{"compound": "FePtNi2", "space_group": "R-3m", "method": "SevenNet-l3i5 (machine-learned potential)", "mean atomic volume [Å3/atom]": 12.5}
{"compound": "In2Ga2PSbAs2", "space_group": "C2", "system": "at 2 GPa", "method": "DFT (PBE)", "mean atomic volume [Å3/atom]": 26.3}